Crystal  Space group  Case  Method  Remark  Result
Ta3Nb2CrC6  P3m1  uniaxial strain ∥ [1-100]: -1.5%  LDA  -  density of states within about 0.4 eV of the Fermi energy 0.413 states/eV per atom; spin polarisation of the electronic states near the Fermi level 17.01 %; max. atomic spin moment ms 1.544 μB
LaMn2Sn2N  Cmmm  -  r²SCAN  doubtful: it includes the strain energy of another functional's geometry  heat of formation -0.4 eV/atom